DFT results

At the MS1 level, the InAg$_2$ (010) surface (Pnma, no. 62) (6.3 Å thin film) shows a workfunction of 4.00 eV.
According to HSE06+D3(BJ), a 2D sheet of Sn$_2$CaS$_5$ (Pmmn, no. 59) (layer count 3) has an electron affinity χ of 4.73 eV.